{"compound": "LiCuSc₂Se₄", "space_group": "I4̄2m, No. 121", "system": "under +3.6% shear between [100] and [001]", "method": "r²SCAN0", "calculated min. direct gap [eV]": 3.502}